Within transition-state theory on r²SCAN+rVV10, tricarbonyl(trimethylenemethane)ruthenium adsorbed on a full inhibitor layer of (dimethylamino)dimethyl(octyl)silane (bound by SiMe2(nOct)(NMe2) → SiC12H28N* + ½ H2; 1.1 per nm²), less one molecule per cell, on bare TiN(100) (1.78 nm² cell) (remark: not checked against measurements; its electronic state is in doubt; with estimated vibrations) is found to have an Ea(molecular desorption, 250 °C) in the Arrhenius rate law of 1.72 eV, a log10 of the frequency factor for molecular desorption in s⁻¹ at 250 °C of 19.7, a log10 k_des (k_des in s⁻¹) for desorption of the intact molecule at 150 °C of -0.8, a log10 k_des (k_des in s⁻¹) for desorption of the intact molecule at 250 °C of 3.1 and a log10 k_des (k_des in s⁻¹) for desorption of the intact molecule at 350 °C of 5.8.

Within ωB97M-V//r²SCAN+rVV10, the reaction Ru(C6H6)(chd·H)* + H2 → RuH(C6H6)(chd·H)* + H* (with that H on an atom that held the fragment) on amorphous HfO2 with 6.7 OH per nm², carrying the product of O-H* + Ru(C6H6)(chd) → O-Ru(C6H6)(chd·H)* (1.19 nm² cell) (remark: not checked against measurements; a barrierless path may exist; a lower path may exist; one patch of a glass that a learned potential made) is found to have an Ea from the adsorbed state of 2.04 eV and an apparent barrier (transition state vs. separated reactants) of 1.91 eV.

The reaction C2H6Si* → CH3* + CH3Si* at a full inhibitor layer of dichlorodimethylsilane (bound by SiMe2Cl2 → SiC2H6* + 2 Cl*; 2.0 per nm²) on clean (110) surface of tungsten (slab cell with a surface area of 1.48 nm²) was studied in transition-state theory on rev-vdW-DF2//r²SCAN+rVV10 (remark: r2SCAN+rVV10 missed its lab check on layers' densities and losses; other bonds change too; the products may lie far above their lowest places; with estimated vibrations), where its common logarithm of the rate coefficient for the reverse process (per second) at 250 °C equals 8.7.

Within r²SCAN+rVV10, HfCl4 adsorbed on a full inhibitor layer of bis(dimethylamino)dimethylsilane (bound by SiMe2(NMe2)2 + H* → SiC4H12N* + C2H7N; 2.0 per nm²) on Mo native oxide, modeled as a-MoO3 with 4.1 OH/nm² (slab cell with a surface area of 1.46 nm²) (remark: one patch of a glass that a learned potential made) is found to have a minimum interatomic distance between Cl of the adsorbed molecule and H of the substrate surface of 2.10 Å, a minimum interatomic distance between Hf of the adsorbed molecule and O of the substrate surface of 2.22 Å, a height of the precursor's Hf relative to the undisturbed layer's topmost non-H atom of -1.6 Å and a net Bader charge on the adsorbed molecule of -0.06 e.

Within transition-state theory on HSE06-D3(BJ)//r²SCAN+rVV10, the reaction Cl* + Hf(NMe2)4 → NMe2* + HfCl(NMe2)3 (Hf(NMe2)4 = tetrakis(dimethylamido)hafnium) on (0001) face of beta-Si3N4 with a mixed termination of 6.0 Cl and 6.0 NH per square nanometre (1.50 nm² surface unit cell, gas-phase pressure of 10 Pa) (remark: not checked against measurements) is found to have a log10 k_des (k_des in s⁻¹) for the gaseous product at 250 °C of 12.4.

Within r²SCAN+rVV10, the reaction HfI4 → HfI3* + I* at a full inhibitor layer of butylphosphonic acid (bound by BuPO3H2 → PC4H10O3* + ½ H2; 5.4 per nm²) on clean (111) surface of copper (slab cell with a surface area of 1.48 nm²) (remark: a surface atom is drawn up, over an unknown barrier; an inhibitor lifts off the surface, over an unknown barrier; an unconfirmed saddle; includes a rearrangement of the surface; the inhibitors move aside, over an unknown barrier) is found to have a reacting Hf–I bond distance at the saddle point of 4.13 Å and a reacting I–Cu bond distance at the saddle point of 3.56 Å.

Bis(2,4-dimethylpentadienyl)ruthenium adsorbed on a full inhibitor layer of (dimethylamino)trimethylsilane (bound by SiMe3(NMe2) → SiC5H14N* + ½ H2; 1.9 per nm²) on clean (0001) surface of ruthenium (slab cell with a surface area of 1.57 nm²) was studied in optB88-vdW//r²SCAN+rVV10 (remark: not checked against measurements), where its E_ads of the molecule (negative = bound) equals -0.85 eV.

Within transition-state theory on ωB97M-V//r²SCAN+rVV10, the reaction O-[C3H9Si]* + GaCl3 → O-GaCl2* + [C3H9Si]Cl at a full inhibitor layer of (dimethylamino)trimethylsilane (bound by SiMe3(NMe2) + H* → SiC3H9* + C2H7N; 2.8 per nm²), less one molecule per cell, on non-crystalline SiO2 with 4.1 surface OH groups per square nanometer (1.45 nm² surface unit cell, gas-phase pressure of 10 Pa) (remark: not checked against measurements; one patch of a glass that a learned potential made; the slab has a lower form; with estimated vibrations) is found to have a log10 of net reaction events per site per second at 150 °C, disregarding competing reactions of -5.5, a log10 of net reaction events per site per second at 250 °C, disregarding competing reactions of -4.4 and a log10 of net reaction events per site per second at 350 °C, disregarding competing reactions of -3.8.